[r²SCAN] ZrNbGaGe3 (space group C2): B0 = 132 GPa
[r²SCAN] Sr8Hf2TiGe5O24 (space group I41/amd): B0 = 189 GPa